Calculated properties

At the DFT (r2SCAN) level, rhombohedral LuN$_2$Ti (R-3m) (cell parameters taken from YTiN$_2$) shows a resistivity times mean free path, ρλ (in the basal plane) of 10.92 10⁻¹⁶ Ω m² and a resistivity times mean free path, ρλ (along c) of 10.59 10⁻¹⁶ Ω m².